First-principles data

At the r2SCAN+rVV10 level, a free-standing (011) film of 8 cation layers cut from polar orthorhombic (Pca21) HfO2 (polar axis c, with 2 H2O taken up on each face per 37 Å² cell) (remark: this method missed its lab check; includes the effect of the field from its faces' net charge; the bare film is only metastable) shows an energy change from the bare film (per H2O taken up, negative if favorable) of -1.851 eV.
At the r2SCAN on r2SCAN+rVV10 geometries level, a substrate-free Hf0.5Zr0.5O2 film 8 cation layers thick, cut parallel to the (100) plane of the tetragonal P42/nmc crystal (indices in the a, b, c = 3.6, 3.6, 5.2 Å setting, Hf/Zr alternating plane by plane, after adsorption of 3 NH3 per side per 37 Å² cell) (remark: not checked against measurements; the bare film is only metastable) shows an energy change from the bare film (per NH3 taken up, negative if favorable) of -1.039 eV.
According to one-shot HSE06 on r2SCAN+rVV10 orbitals and geometries, a slab model of the antipolar orthorhombic Pbca ZrO2 (100) surface (free-standing, 6 cation layers) (Miller indices refer to a 10.1 × 5.3 × 5.1 Å cell, 2 O per 27 Å² cell on each surface replaced by 2 F each) (remark: not checked against measurements; the bare film is only metastable) has an energy change from the bare film (per O replaced by 2 F, taking up HF and giving off H2O, negative if favorable) of -2.324 eV and a change in ionisation energy from the bare film (from the bulk band edge, mean of both faces) of 0.32 eV.